An ordered monolayer of the thiol C7H8S (R-SH → RS* + H*, R = benzyl, H* on a surface anion) on clean AlN(10-10) (3.24 molecules per nm², 1 per cell) was studied in rev-vdW-DF2 (remark: this kind of calculation missed its lab check; such tilts were far too large), where its chain tilt θt away from the perpendicular to the surface equals 41 °.
An ordered monolayer of the carboxylic acid C19H38O2 (R-COOH → RCOO* + ½ H2, R = octadecyl) on bare Pd(111) (5.09 molecules per nm², 1 per cell) was studied in rev-vdW-DF2 (remark: this kind of calculation missed its lab check; r2SCAN+rVV10's magnetism here may be an artefact; such tilts were far too large), where its chain tilt θt away from the perpendicular to the surface equals 30 °.